Calculated properties

Ir3Si [No. 140], vanadium incorporated on the Si sublattice, substitution level 1/8 by vdW-DF3-opt1 → density of states within about 0.4 eV of the Fermi level 0.580 states/eV per atom
MoPd8 [I4/mmm] by optB88-vdW → density of states within about 0.4 eV of the Fermi level 0.978 states/eV per atom
PuTe (plutonium monotelluride) [No. 225], (110) face, film thickness 6.5 Å by LDA → density of states within about 0.2 eV of the Fermi level 4.802 states/eV per atom, spin polarisation near the Fermi level 95.96 %, largest spin moment on one atom 5.374 μB
Lu2BiO2, slab cut parallel to the (101) plane, ca. 7 Å thick, in the ordered crystal's own setting by N12 → calculated band gap 0.00 eV
Ba2SrAg [No. 62], (010) face, film thickness 16.6 Å by HSEsol → calculated band gap 0.00 eV
La2PdCu3Sn4 [No. 21], Al incorporated on the Sn sublattice (site 2 of 3), substitution level 1/12 by GGA-PBEsol → substitution energy 0.03 eV
Hf5Ge3 [No. 193], Zr incorporated on the Hf sublattice (15-fold site), substitution level 1/20 by r²SCAN → lattice constant a 7.961 Å, lattice constant c 5.539 Å, mean distance from the doped site to its 15 nearest neighbours 3.221 Å, change in volume per atom 0.236 %
RbAgH2Br4 [No. 23], (010) face, film thickness 4.0 Å by GGA-PBEsol → electron affinity 2.46 eV
Y2TaPt4Ge3 [No. 21], In incorporated on the Ge sublattice (5-fold site), substitution level 1/9 by r²SCAN → substitution energy 0.93 eV
BaIr2GaSn [No. 129] by GGA-PBEsol → density of states within about 0.4 eV of the Fermi level 0.473 states/eV per atom
ordered W0.2Mo0.8Rh [No. 123], Hf incorporated on the Mo sublattice (site 2 of 2), dopant: Hf, 25% by r²SCAN (remark: doubtful) → lattice constant c 19.42 Å
SrHfB2C2 [No. 164], P incorporated on the C sublattice, substitution level 1/8 by r²SCAN → lattice constant a 3.019 Å, lattice constant c 8.295 Å, mean distance from the doped site to its 3 nearest neighbours 1.911 Å, change in volume per atom 4.867 %
Pd5Sn [No. 67], (110) face, film thickness 9.1 Å by r²SCAN → work function 4.94 eV
RuCuAl2 [No. 225], Ge incorporated on the Al sublattice, substitution level 1/16 by GGA-PBEsol → substitution energy 1.13 eV
YZnPS [No. 166], two-dimensional structure, 1 ML by HISS → calculated band gap 2.21 eV
Zr3Se2 [No. 139], (100) face, film thickness 7.3 Å by r²SCAN → work function 3.62 eV
CsTaSBr4 [C2], (100) surface, 5.6 Å film by r²SCAN → electron affinity 4.46 eV
Al2NP [No. 8], (010) face, film thickness 5.2 Å by HISS → calculated smallest direct gap 2.106 eV
Ta2VNi6Zn3 [No. 65] by GGA-PBEsol → density of states within about 0.4 eV of the Fermi level 0.617 states/eV per atom, shear modulus (Hill average) 76.91 GPa, Young's modulus (Hill average) 203.9 GPa, highest zone-centre vibration of the computed cell 270.1 cm⁻¹, energy of mixing from VNi2Zn and TaNi2Zn in the P4/mmm structure -6.142 meV/atom, Poisson's ratio (Hill average) 0.326
Ba2ScSnO6 [No. 225], neutral Sn self-interstitial, 30-atom cell, μ_i = μ_i(pure element) by GGA-PBEsol → formation energy 0.81 eV
RbKCaH4 [No. 107] by PET-OMAD-S (machine-learned potential) → lowest optical phonon at the zone centre (negative if imaginary) 72.59 cm⁻¹
YAuAgAl [F-43m], (110) surface, 4.8 Å film by r²SCAN (remark: doubtful) → density of states within about 0.2 eV of the Fermi level 0.352 states/eV per atom
HfTi2Al2 [P4/mbm] by MACE-MPA-0 (machine-learned potential) → formation energy -0.32 eV/atom
LuPd2Au2 [No. 12] by r²SCAN → formation energy -0.69 eV/atom
Ga3NP2 [No. 44], (010) face, film thickness 16.4 Å by mBEEF → electron affinity 4.98 eV
ordered MgS0.25Te0.75 [No. 31], Cl incorporated on the S sublattice, substitution level 1/4 by r²SCAN → substitution energy 2.08 eV
Ca2LaAlN [Cmmm] by HSE06 → calculated band gap 0.00 eV
YMnGe [No. 62], neutral Mn monovacancy, supercell size: 24 atoms by HSE06 → density of states within about 0.4 eV of the Fermi level 0.431 states/eV per atom, spin polarisation near the Fermi level -12.47 %, net spin moment of the cell 3.726 μB, largest spin moment on one atom 4.249 μB
Mo4BSi [P4/mcc] by optPBE-vdW (remark: doubtful: it includes the strain energy of another functional's geometry) → formation energy -0.24 eV/atom
La4AgIn [P4/mmm] by r²SCAN → lattice constant a 3.971 Å, lattice constant c 11.97 Å, density 6.847 g/cm³, mean distance to the nearest neighbour 3.355 Å, shortest distance between two atoms 3.319 Å
rock-salt zirconium mononitride, O incorporated on the N sublattice, substitution level 1/16 by GGA-PBEsol → density of states within about 0.4 eV of the Fermi level 0.314 states/eV per atom
β-magnesium molybdate [No. 12], vanadium incorporated on the Mo sublattice (site 2 of 2), substitution level 1/4 by r²SCAN → net spin moment of the cell 1 μB, largest spin moment on one atom 0.414 μB